Simulation summary

rVV10 run on NiSe [R-3m], Sb substituting for Ni, 1 in 14 finished: substitution energy = 1.2 eV
hybrid DFT (HSE06) run on thortveitite (scandium disilicate), carbon atom occupying a silicon lattice site (C_Si), substituted fraction x = 1/6 finished: substitution energy = 6.4 eV
DFT (PBEsol) run on Ag1 Si1 Sr1 [I-4m2, No. 119], palladium atom occupying a silver lattice site (Pd_Ag), substituted fraction x = 1/10 finished: substitution energy = -0.8 eV
r2SCAN+SOC run on In5 Pt1 Zr1 [P4/mmm, No. 123], aluminum atom occupying an indium lattice site (Al_In) (11-fold site), substituted fraction x = 1/20 finished: substitution energy = -0.2 eV
SevenNet-0 (machine-learned potential) run on ordered Mg0.5Zn0.5S [Pna2_1, No. 33], selenium atom occupying a sulfur lattice site (Se_S) (site 2 of 2), substituted fraction x = 1/16 finished: substitution energy = 0.3 eV
vdW-DF-cx run on W2FeB2 [P4/mbm], Se substituting for B, 1 in 12 (remark: doubtful: it includes the strain energy of another functional's geometry) finished: substitution energy = 5.4 eV
MS-B86bl run on Be1 Hg3 Te6 Zn2 [Cm, No. 8], bismuth atom occupying a tellurium lattice site (Bi_Te) (next to 1 Hg and 3 Zn), substituted fraction x = 1/18 (remark: doubtful: it includes the strain energy of another functional's geometry) finished: substitution energy = 1.6 eV
vdW-DF-cx run on rock salt calcium oxide, silver atom occupying a calcium lattice site (Ag_Ca), substituted fraction x = 1/27 (remark: doubtful: it includes the strain energy of another functional's geometry) finished: substitution energy = 6.4 eV
DFT (LDA) run on cupric oxide [P4_2/mmc, No. 131], tungsten atom occupying a copper lattice site (W_Cu), substituted fraction x = 1/16 (remark: doubtful: it includes the strain energy of another functional's geometry) finished: substitution energy = -0.9 eV
MACE-MPA-0 (machine-learned potential) run on strontium hafnate [Pnma, No. 62], barium atom occupying a strontium lattice site (Ba_Sr), substituted fraction x = 1/8 finished: substitution energy = 0.4 eV
SevenNet-0 (machine-learned potential) run on Cu2 Yb1 [P6_3/mmc, No. 194], manganese atom occupying a copper lattice site (Mn_Cu) (site 1 of 2), substituted fraction x = 1/24 finished: substitution energy = 1.0 eV
hybrid DFT (HSE06) run on WC-type ruthenium monoboride, molybdenum atom occupying a ruthenium lattice site (Mo_Ru), substituted fraction x = 1/18 finished: substitution energy = 1.0 eV